MACE-MPA-0 (machine-learned potential) gives monoclinic N₆WZr₅ in C2/m, No. 12 (remark: without LO-TO splitting) a highest optical phonon frequency at Γ of 467 cm^-1.
GFN1-xTB (tight binding) gives hexagonal close-packed elemental ruthenium ((0001) plane strained biaxially by +1%) (remark: without LO-TO splitting) a highest optical phonon frequency at Γ of 202 cm^-1.
MACE-MPA-0 (machine-learned potential) predicts that InGaSb2 in P3m1 (remark: without LO-TO splitting) has a highest optical phonon frequency at Γ of 196 cm^-1.
MACE-MPA-0+D3(BJ) (machine-learned potential) predicts that monoclinic ordered BiSbS₀.₅Te₂.₅ in C2/m, No. 12 (remark: without LO-TO splitting) has a highest optical phonon frequency at Γ of 182 cm^-1.